First-principles data

[transition-state theory on r²SCAN+rVV10] amorphous HfO₂ with 6.7×10¹⁴ OH/cm², reaction O-[C3H9Si]* + GaMe3 → O-GaMe2* + [C3H9Si]Me (GaMe3 = trimethylgallium) at a full inhibitor layer of (dimethylamino)trimethylsilane (bound by SiMe3(NMe2) + H* → SiC3H9* + C2H7N; 2.5 per nm²), less one molecule per cell,, A = 1.19 nm², P = 10 Pa (remark: not checked against measurements; one patch of a glass that a learned potential made; with estimated vibrations): log10(r_net / s⁻¹) per site at 150 °C, competing reactions neglected = -17.3, log10(r_net / s⁻¹) per site at 250 °C, competing reactions neglected = -14.5, log10(r_net / s⁻¹) per site at 350 °C, competing reactions neglected = -12.5